Calculated properties

compound, space group, case, functional, result, expt.
(11-20) hexagonal tantalum nitride TaN surface, P-6m2, 5.8 Å slab, PBE, E_surf 3.01 J/m², -
In2Al3As4Sb, Cm, -, r2SCAN, average electron effective mass 0.09 m0, -
rutile OsO2, -, "O-site N (N_O), on 1 of 16 sublattice sites", PBEsol, "near-Fermi-level density of states (DOS, window half-width ≈ 0.4 eV) 0.573 states/eV per atom", -
romarchite (SnO), -, "2D slab, 2-layer stack", PBE+D3(BJ), IP 4.54 eV, "SnO (P4/nmm): ionisation energy 4.65 eV (film, p-type, measured in air, photoelectron spectroscopy in air)"